Crystal	Symmetry	Functional	Calculated energy gap [eV]
Se4 Sn1 Sr3	R3m, rhombohedral	HSE06	1.21